First-principles data

Within optB88-vdW, the (100) surface of La2Ni2Ga (Cmmm) (5.9 Å film) is found to have a density of states within about 0.2 eV of the Fermi level of 0.964 states/eV per atom.